Simulation summary

monoclinic AlGa3N4 (Cm, monoclinic) by GGA-PBE → separation of the closest pair of atoms 1.910 Å
trigonal SnPdNiAu (11-20) (P3m1, trigonal), 6.0 Å thin film by WC (remark: doubtful: it includes the strain energy of another functional's geometry) → E_surf 1.14 J/m^2
monoclinic SnTi3Mg2O10 (Cm, monoclinic) by r²SCAN (remark: doubtful: it includes the strain energy of another functional's geometry) → alloy formation enthalpy from the Cmcm parent compounds MgTi2O5 and MgSn2O5 18.65 meV per atom
tetragonal ZnCdMg2O4 (P4mm, tetragonal), Vac_{Zn}⁰ center, 32-atom simulation cell, with respect to the elemental phases by SevenNet-l3i5 (machine-learned potential) → formation energy E_f 3.15 eV